Task: estimate the r²SCAN+SOC result for K2RaBr6 (space group P-1, triclinic).
Answer: valence spin splitting 0.00 meV, valence spin splitting coefficient α 0.00 eV Å, conduction spin splitting 0.00 meV and conduction spin splitting coefficient α 0.00 eV Å